DFT results

* F3 Sn1 (P42/mcm, No. 132): r2SCAN DOS effective mass md* of the conduction band 0.89 m₀, 300 K effective density of conduction-band states NC 2.1e+19 cm^-3, energy distance from the lowest conduction band to the next 1.05 eV, hole eff. mass 1.1 m₀, mh* (DOS) 1.8 m₀, effective density of states at the valence band edge at room temperature 6e+19 cm^-3
* Cl3 Nd1 Tb1 (C2/m, No. 12): r2SCAN+rVV10 DOS effective mass md* of the conduction band 4.3 m₀, 300 K effective density of conduction-band states NC 2.2e+20 cm^-3, energy distance from the lowest conduction band to the next 0.06 eV, hole eff. mass 2.1 m₀, mh* (DOS) 4.5 m₀, effective density of states at the valence band edge at room temperature 2.4e+20 cm^-3
* Ca2 Mn1 O3 (P-3m1, No. 164): r2SCAN+U DOS effective mass md* of the conduction band 1.6 m₀, 300 K effective density of conduction-band states NC 5e+19 cm^-3, energy separation to the next conduction band of the same spin 0.00 eV, hole eff. mass 13 m₀, mh* (DOS) 17 m₀, effective density of states at the valence band edge at room temperature 1.7e+21 cm^-3
* C3H11IN2 (P21/c): r2SCAN+rVV10 DOS effective mass md* of the conduction band 4.4 m₀, 300 K effective density of conduction-band states NC 2.3e+20 cm^-3, energy distance from the lowest conduction band to the next 0.00 eV, hole eff. mass 4.1 m₀, mh* (DOS) 10 m₀, effective density of states at the valence band edge at room temperature 7.9e+20 cm^-3
* C10H10CuN4O6 (P21/c, No. 14): r2SCAN+rVV10 DOS effective mass md* of the conduction band 15 m₀, 300 K effective density of conduction-band states NC 1.4e+21 cm^-3, energy separation to the next conduction band of the same spin 0.00 eV, energy of the opposite-spin conduction band minimum above the CBM 0.21 eV, hole eff. mass 29 m₀, mh* (DOS) 12 m₀
* C4H8N2O4 (Pbca, No. 61): r2SCAN+rVV10 DOS effective mass md* of the conduction band 3.1 m₀, 300 K effective density of conduction-band states NC 1.4e+20 cm^-3, energy distance from the lowest conduction band to the next 0.00 eV, hole eff. mass 3.3 m₀, mh* (DOS) 3.6 m₀, effective density of states at the valence band edge at room temperature 1.7e+20 cm^-3
* C10H16O10Zn (P-1, No. 2): r2SCAN+rVV10 DOS effective mass md* of the conduction band 3.7 m₀, 300 K effective density of conduction-band states NC 1.8e+20 cm^-3, energy distance from the lowest conduction band to the next 1.06 eV, hole eff. mass 6.6 m₀, mh* (DOS) 6.4 m₀, effective density of states at the valence band edge at room temperature 4e+20 cm^-3
* F8 Hf1 Hg1 Li2 (I-4, No. 82): r2SCAN DOS effective mass md* of the conduction band 0.94 m₀, 300 K effective density of conduction-band states NC 2.3e+19 cm^-3, energy distance from the lowest conduction band to the next 2.76 eV, hole eff. mass 20 m₀, mh* (DOS) 31 m₀, effective density of states at the valence band edge at room temperature 4.2e+21 cm^-3
* Mg2 S4 Zr1 (P4122, No. 91): r2SCAN DOS effective mass md* of the conduction band 0.78 m₀, 300 K effective density of conduction-band states NC 1.7e+19 cm^-3, energy distance from the lowest conduction band to the next 0.40 eV, hole eff. mass 1.5 m₀, mh* (DOS) 3.4 m₀, effective density of states at the valence band edge at room temperature 1.6e+20 cm^-3
* Cs3 H2 I1 (P-3m1, No. 164): r2SCAN+rVV10 DOS effective mass md* of the conduction band 0.53 m₀, 300 K effective density of conduction-band states NC 9.6e+18 cm^-3, energy distance from the lowest conduction band to the next 1.42 eV, hole eff. mass 1.8 m₀, mh* (DOS) 3.8 m₀, effective density of states at the valence band edge at room temperature 1.8e+20 cm^-3
* Rb3TlBr4 (I4/mmm): r2SCAN+rVV10 DOS effective mass md* of the conduction band 1.3 m₀, 300 K effective density of conduction-band states NC 3.6e+19 cm^-3, energy distance from the lowest conduction band to the next 0.00 eV, hole eff. mass 0.71 m₀, mh* (DOS) 1.6 m₀, effective density of states at the valence band edge at room temperature 4.9e+19 cm^-3
* Ra4ZrRu3O12 (R-3m): r2SCAN DOS effective mass md* of the conduction band 7.1 m₀, 300 K effective density of conduction-band states NC 4.8e+20 cm^-3, energy separation to the next conduction band of the same spin 0.00 eV, hole eff. mass 9.8 m₀, mh* (DOS) 10 m₀, effective density of states at the valence band edge at room temperature 8.4e+20 cm^-3